r²SCAN+rVV10 with HSE06 band edges gives the rutile-structured ZnF2(110)/Ni(111) interface an n-type barrier height of 1.32 eV.
r²SCAN+rVV10 with HSE06 band edges predicts that Pa-3 CuS2(100) on Fm-3m MgO(100) (remark: this method failed a lab check: a barrier's change between two metals on one substrate) has an n-type barrier height of 5.58 eV and a p-type barrier height of 1.12 eV.
r²SCAN+rVV10 with HSE06 band edges predicts that orthorhombic AlGaN2(010) [wurtzite (10-10)] with a fcc Cu(100) overlayer (remark: this method failed a lab check: a barrier's change between two metals on one substrate) has an n-type barrier height of 2.19 eV and a p-type barrier height of 2.20 eV.
r²SCAN+rVV10 with HSE06 band edges predicts that Fm-3m ScSb(100) on P-4m2 Si3Ge(110) [diamond structure (100)] (remark: this method failed a lab check: a barrier's change between two metals on one substrate) has an n-type barrier height of 0.592 eV and a p-type barrier height of 0.232 eV.
r²SCAN+rVV10 with HSE06 band edges gives cubic MnO(100) with a fcc Cu(111) overlayer (remark: this method failed a lab check: a barrier's change between two metals on one substrate) an n-type barrier height of 1.32 eV and a p-type barrier height of 1.69 eV.
r²SCAN+rVV10 with HSE06 band edges predicts that tetragonal CdZnTe2(100) [zincblende (110)] with a hexagonal Ti(0001) overlayer, fit 2 (remark: this method failed a lab check: a barrier's change between two metals on one substrate) has an n-type barrier height of 0.257 eV and a p-type barrier height of 1.27 eV.
r²SCAN+rVV10 with HSE06 band edges gives Fm-3m HfN(100) on Fddd RuGa2(010) (remark: this method failed a lab check: a barrier's change between two metals on one substrate) an n-type barrier height of 0.801 eV and a p-type barrier height of -0.212 eV.
r²SCAN+rVV10 with HSE06 band edges gives tetragonal AlInP2(112) [zincblende (110)] with an orthorhombic YSi(001) overlayer (remark: this method failed a lab check: a barrier's change between two metals on one substrate) an n-type barrier height of 1.30 eV and a p-type barrier height of 0.886 eV.
r²SCAN+rVV10 with HSE06 band edges predicts that tetragonal HfO2(100) with a cubic HfW2(100) overlayer (remark: this method failed a lab check: a barrier's change between two metals on one substrate) has an n-type barrier height of 2.04 eV and a p-type barrier height of 4.26 eV.
r²SCAN+rVV10 with HSE06 band edges gives the X2 oxyorthosilicate-structured Y2SiO5(001)/Ni(111) interface an n-type barrier height of 3.48 eV.
r²SCAN+rVV10 with HSE06 band edges predicts that emplectite BiCuS2(001) with a L21 Co2FeAl(100) overlayer (remark: this method failed a lab check: a barrier's change between two metals on one substrate) has an n-type barrier height of -0.000507 eV and a p-type barrier height of 1.20 eV.
r²SCAN+rVV10 with HSE06 band edges gives Tl(0001) on Al2O3(01−12) (corundum structure) an n-type barrier height of 3.70 eV.
r²SCAN+rVV10 with HSE06 band edges gives Fm-3m Ca(110) on F-43m Li2AgSb(110) (remark: this method failed a lab check: a barrier's change between two metals on one substrate) an n-type barrier height of 0.793 eV and a p-type barrier height of -0.128 eV.
r²SCAN+rVV10 with HSE06 band edges gives tetragonal PbClF(001) with a β′-NbRu(101) overlayer (remark: this method failed a lab check: a barrier's change between two metals on one substrate) an n-type barrier height of 1.37 eV and a p-type barrier height of 2.92 eV.
r²SCAN with HSE06 band edges gives a film of FeGe on Ge(111) an n-type barrier height of 0.546 eV and a p-type barrier height of 0.106 eV.
r²SCAN+rVV10 with HSE06 band edges gives hexagonal BN(0001) with a cubic TiN(100) overlayer (remark: this method failed a lab check: a barrier's change between two metals on one substrate) an n-type barrier height of 1.40 eV and a p-type barrier height of 4.12 eV.